compound  symmetry  case  functional  remark  result
interstitial O atom in the subsurface layers of the Al/Ir-terminated IrAl(110) slab  -  2.0 O nm⁻², minimum-energy site for 2.15 Å ≤ depth ≤ 4.3 Å  rev-vdW-DF2  a whole plane shifted sideways, so it may depend on the slab's size  vertical position of O above the clean surface's outermost atoms -3.24 Å; d_min(O–Al) 1.84 Å; d_min(O–Ir) 2.03 Å; Bader charge on O -1.40 e
N on O's site in amorphous In-Ga-Zn oxide (In:Ga:Zn = 1:4:1)  -  charge -1, as a nitride ion, with N bonded to Ga at 1.83 Å, Ga at 1.98 Å, Ga at 2.01 Å, In at 2.21 Å  r2SCAN  a learned potential made the glass  highest harmonic frequency from a partial Hessian of the defect atoms only 765 cm^-1; Bader partial charge on that nitrogen -1.61 e
clean Ru(0001) vs. a-Si₃N₄ bearing 4.3 NH₂/nm² and 4.3 NH/nm²  -  initial uptake of tricarbonyl(2,3-dimethylbutadiene)ruthenium after the inhibitor aniline (100 Pa; a full layer wherever it stays), gas-phase precursor at a pressure of 10 Pa  transition-state theory on optB88-vdW//r2SCAN+rVV10 (no better than guessing on published processes)  r2SCAN+rVV10 missed its lab check on sticking probabilities; first steps on ideal surfaces, not a film's selectivity; one patch of a glass that a learned potential made; the slab has a lower form; this approach missed its lab check on selectivity; uptake on Ru(0001) may be too high  log10[uptake rate on Ru(0001) / uptake rate on Si₃N₄] at 150 °C 14.2; log10[uptake rate on Ru(0001) / uptake rate on Si₃N₄] at 250 °C 12.3; log10[uptake rate on Ru(0001) / uptake rate on Si₃N₄] at 350 °C 11.0
gas-phase dissociative ionization e⁻ + SiH3(StBu) → SiH3 + StBu⁺ (rearranged) + 2 e⁻  -  -  ωB97M-V//ωB97X-D3(BJ)  not checked against measurements  thermochemical threshold at 0 K 9.96 eV
Co monomer at a B step, the kind with triangular microfacets, on Co(0001)  -  -  transition-state theory on RPBE  the same calculation in r2SCAN+rVV10 missed its lab check on barriers  jump rate per path parallel to the step at its foot, 25 °C 5.6e+06 s⁻¹; jump rate per path parallel to the step at its foot, 100 °C 7.5e+07 s⁻¹; jump rate per path parallel to the step at its foot, 250 °C 1.4e+09 s⁻¹; jump rate per path parallel to the step at its foot, 400 °C 7.4e+09 s⁻¹
Ru(0001) (clean surface)  -  C atom (bonded to 3 H and C) of intact adsorbed SiMe3(OEt), adsorption density 0.99 nm⁻²  RPBE ΔSCF on r2SCAN+rVV10 geometries  not checked against measurements; at best metastable, as a reacted form is lower  core-level C 1s binding-energy shift (relative to C bonded to 3 H and C in gaseous SiMe3(OEt), after adding the adsorbate-free surface's work function) -0.86 eV
GaN (gallium(III) nitride)  -  substitutional Li impurity at the Ga site (LiGa), charge -1, spin 1/2, about C3v symmetry, nucleus: N with 3 Ga at 1.94 Å, with the most spin  PBEsol on HSE06 geometries  -  isotropic ¹⁴N hfcc 17.5 MHz; ¹⁴N anisotropic hyperfine constant b (A∥ = a + 2b) 24.4 MHz; quadrupolar coupling constant CQ for nitrogen-14 2.00 MHz; Voronoi spin population of the atom 0.530 electrons
TiSi (titanium monosilicide)  Pnma, #62  freestanding (010) thin film (t = 0.91 nm), 5 ML, T = 300 K, I ∥ [100]  RPBE on rescaled r2SCAN geometries  not checked against measurements; very sensitive to the Fermi level  ballistic conductance per unit width 1.70 G₀/nm; Sharvin conductance per unit area 0.144 ×10¹⁵ S/m²; specific ballistic conductance (G/A) divided by its bulk value 0.592; conductivity relative to bulk at the same constant relaxation time 0.274
single Cu adatom at a B-type step on Cu(111) with Ge in every other edge site  -  -  transition-state theory on r2SCAN+rVV10  this method missed its lab check on barriers; the added element's arrangement is assumed; the prefactor is assumed, and may be tenfold off; only a scale, as the barrier is under 3 kT  kex,down per path (T = 25 °C) 2.4e+11 s⁻¹; kex,down per path (T = 100 °C) 3.8e+11 s⁻¹; kex,down per path (T = 250 °C) 6.2e+11 s⁻¹; kex,down per path (T = 400 °C) 8.2e+11 s⁻¹
an isolated pair of neutral H and Ar atoms  -  lowest electronic state found, spin-unrestricted  scalar-relativistic r2SCAN  -  spin-squared expectation value ⟨S²⟩ at 0.25 Å 0.75; spin-squared expectation value ⟨S²⟩ at 0.3 Å 0.75; spin-squared expectation value ⟨S²⟩ at 0.35 Å 0.75; spin-squared expectation value ⟨S²⟩ at 0.4 Å 0.75; spin-squared expectation value ⟨S²⟩ at 0.45 Å 0.75; spin-squared expectation value ⟨S²⟩ at 0.5 Å 0.75
gas-phase reaction Ru(EtCp)2 + C6H5OH → Ru(OC6H5)(EtCp) + EtCpH  -  second reactant: a molecular model of a phenolic hydroxyl; surface modeled: an oxidised carbon mask, or a resist; EtCpH: 1-ethylcyclopentadiene  ωB97X-D3(BJ)  -  entropy of activation at 298 K and 1 bar (singlet pathway, from separated reactants) -174.0 J/(mol K); ZPE contribution to ΔH‡ relative to the separated reactants on the singlet surface -13.7 kJ mol⁻¹
gas-phase dissociative electron attachment e⁻ + MoMe(CO)2 → MoMe(CO)⁻ + CO  -  -  CCSD(T)//ωB97X-D3(BJ)  not checked against measurements; some of this molecule's thresholds have a large triples correction; a ground state's spin is unsure  thermochemical threshold at 0 K 0.68 eV